Simulation summary

formula; case; method; remark; desorption energy (E_des) of the etch product [eV]
fluorine-terminated m-ZrO2(-111) with a F surface density of 18.0 nm⁻²; "reaction Zr(OCH3)4* → Zr vacancy + Zr(OCH3)4(g) at a top Zr atom (originally bonded to 6 F; already out on the surface, 6.4 Å from its lattice site), for a reconstructed variant of the surface, lateral cell area 1.33 nm²"; ωB97M-V//r²SCAN+rVV10; "not checked against measurements; includes a rearrangement of the surface; the surface has many rebuilt forms, and lower ones may exist; the surface is metastable, as it has a lower form"; 3.99
ScF3(100) at its sixfold site; reaction Sc(Me2amd)2* + F* → Sc vacancy + ScF(Me2amd)2(g) (Me2amd = N,N'-dimethylacetamidinate) at a top Sc atom (originally bonded to 6 F), 1.62 nm² cell; RPBE//r²SCAN+rVV10; "not checked against measurements; a state may be metastable; includes a rearrangement of the surface; the vacancy's form may be peculiar to r2SCAN+rVV10"; 1.97
five-coordinate site of α-AlF3(01-12); reaction Al(dmae)2* + F* → Al vacancy + AlF(dmae)2(g) (dmae = 2-dimethylaminoethoxide) at a top Al atom (originally bonded to 5 F), A = 1.92 nm² per surface cell; ωB97M-V//r²SCAN+rVV10; "not checked against measurements; a state may be metastable"; 5.95
fluorinated (111)-oriented slab of bixbyite In2O3 with 3.4 × 10¹⁴ fluorine atoms per cm²; reaction In(N2H4)* + 3 F* → In vacancy + InF3(N2H4)(g) at a top In atom (originally bonded to 3 O and 3 F), A = 1.78 nm² per surface cell; rev-vdW-DF2//r²SCAN+rVV10; "not checked against measurements; a state may be metastable"; 4.92
CuBr surface with (110) orientation; reaction Cu(PMe3)2* + Br* → Cu vacancy + CuBr(PMe3)2(g) at a top Cu atom (originally bonded to 3 Br), A = 1.78 nm² per surface cell; ωB97M-V//r²SCAN+rVV10; "not checked against measurements; a state may be metastable; the whole slab distorted, so it may not be the real surface"; 2.29
CdF2(111); reaction CdH* + F* → Cd vacancy + CdHF(g) at a top Cd atom (originally bonded to 7 F), 1.50 nm² cell; ωB97M-V//r²SCAN+rVV10; "not checked against measurements; a state may be metastable"; 3.17
NiCl2(10-14); reaction Ni(CH3COO)2* → Ni vacancy + Ni(CH3COO)2(g) at a top Ni atom (originally bonded to 5 Cl), 1.44 nm² cell; HSE06-D3(BJ)//r²SCAN+rVV10; "not checked against measurements; a structure isn't fully relaxed; another spin state is close in energy"; 2.95
Ni(111) with an adatom; reaction Ni(HCOO)2* → Ni(HCOO)2(g) at the added Ni atom (originally bonded to 3 Ni), A = 1.30 nm² per surface cell; RPBE//r²SCAN+rVV10; "not checked against measurements; a state may be metastable; another spin state is close in energy"; 1.40
MgF2 surface with (110) orientation; reaction Mg(OCH3)2* → Mg vacancy + Mg(OCH3)2(g) at a top Mg atom (originally bonded to 5 F), A = 1.58 nm² per surface cell; RPBE//r²SCAN+rVV10; "not checked against measurements; a state may be metastable"; 3.84
adsorbate-free Sc2O3(111) (bixbyite); reaction Sc(CF3COO)3* + 3 H* (on O) → Sc vacancy holding 3 H + Sc(CF3COO)3(g) at a top Sc atom (originally bonded to 5 O), A = 1.67 nm² per surface cell; r²SCAN+rVV10; "not checked against measurements; a state may be metastable"; 6.03
CuCl2 surface with (001) orientation; reaction Cu(CF3COO)* + Cl* → Cu vacancy + CuCl(CF3COO)(g) at a top Cu atom (originally bonded to 4 Cl), A = 1.67 nm² per surface cell; HSE06-D3(BJ)//r²SCAN+rVV10; "not checked against measurements; a lower magnetic state may exist; its electronic state is in doubt"; 3.06
CaF2 surface with (111) orientation; reaction Ca(CO)2* + 2 F* → Ca vacancy + CaF2(CO)2(g) at a top Ca atom (originally bonded to 7 F), A = 1.52 nm² per surface cell; HSE06-D3(BJ)//r²SCAN+rVV10; "not checked against measurements; a state may be metastable"; 3.25
NiF2(110); reaction Ni(hfac)2* → Ni vacancy + Ni(hfac)2(g) at a top Ni atom (originally bonded to 5 F), 1.20 nm² cell; rev-vdW-DF2//r²SCAN+rVV10; "not checked against measurements; a structure isn't fully relaxed; another spin state is close in energy; crowded by its periodic images"; 2.02
fluorinated α-Al2O3(0001) with 10.2 F/nm²; reaction Al(N2H4)* + 3 F* → Al vacancy + AlF3(N2H4)(g) at a top Al atom (originally bonded to 3 F and 3 O), for a reconstructed variant of the surface, lateral cell area 1.37 nm²; RPBE//r²SCAN+rVV10; "not checked against measurements; the surface has many rebuilt forms, and lower ones may exist"; 3.04
GaF3(01-12) carrying one additional GaF3 formula unit; reaction Ga(C2H5)* + 2 F* → GaF2(C2H5)(g) at the added Ga atom (originally bonded to 6 F), A = 2.01 nm² per surface cell; RPBE//r²SCAN+rVV10; not checked against measurements; 1.04
SnF4(001); reaction Sn(CF3COO)4* → Sn vacancy + Sn(CF3COO)4(g) at a top Sn atom (originally bonded to 6 F), 1.65 nm² cell; ωB97M-V//r²SCAN+rVV10; "not checked against measurements; a state may be metastable"; 3.30
fluorinated β-Ga2O3(010) with 11.6 F/nm²; reaction Ga(CF3COO)* + 2 F* → Ga vacancy + GaF2(CF3COO)(g) at a top Ga atom (originally bonded to 3 F and 2 O), A = 1.37 nm² per surface cell; rev-vdW-DF2//r²SCAN+rVV10; "not checked against measurements; the surface is metastable, as it has a lower form"; 4.54
ZnF2 surface with (110) orientation; reaction Zn(en)* + 2 F* → Zn vacancy + ZnF2(en)(g) (en = ethylenediamine) at a top Zn atom (originally bonded to 5 F), A = 1.65 nm² per surface cell; HSE06-D3(BJ)//r²SCAN+rVV10; not checked against measurements; 4.86
HfF4 surface with (100) orientation; reaction Hf(CH3CN)2* + 4 F* → Hf vacancy + HfF4(CH3CN)2(g) at a top Hf atom (originally bonded to 6 F), A = 1.52 nm² per surface cell; r²SCAN+rVV10; "not checked against measurements; a state may be metastable"; 5.03
Cl-covered monoclinic HfO2(-111), 9.2 Cl atoms/nm²; reaction Hf(OH)* + 3 Cl* → Hf vacancy + HfCl3(OH)(g) at a top Hf atom (originally bonded to 4 O and 3 Cl), A = 1.31 nm² per surface cell; HSE06-D3(BJ)//r²SCAN+rVV10; "not checked against measurements; a state may be metastable; includes the strain of a crowded layer; may include a rearrangement of the surface"; 3.07
amorphous form of ZrF4; reaction ZrBr* + 3 F* → Zr vacancy + ZrF3Br(g) at a top Zr atom (originally bonded to 6 F), A = 1.39 nm² per surface cell; RPBE//r²SCAN+rVV10; "not checked against measurements; one site of one small amorphous model"; 1.21
YF3 surface with (010) orientation; reaction YBr3* → Y vacancy + YBr3(g) at a top Y atom (originally bonded to 8 F), A = 1.66 nm² per surface cell; r²SCAN+rVV10; not checked against measurements; 6.29
BaF2 surface with (111) orientation; reaction Ba(HCOO)2* → Ba vacancy + Ba(HCOO)2(g) at a top Ba atom (originally bonded to 7 F), A = 1.48 nm² per surface cell; r²SCAN+rVV10; not checked against measurements; 5.25
LaCl3 surface with (10-10) orientation; reaction La(OiPr)3* → La vacancy + La(OiPr)3(g) at a top La atom (originally bonded to 8 Cl), A = 1.96 nm² per surface cell; RPBE//r²SCAN+rVV10; not checked against measurements; 0.79
MgCl2(10-14); reaction Mg(dmae)2* → Mg vacancy + Mg(dmae)2(g) (dmae = 2-dimethylaminoethoxide) at a top Mg atom (originally bonded to 5 Cl), 1.56 nm² cell; r²SCAN+rVV10; not checked against measurements; 4.73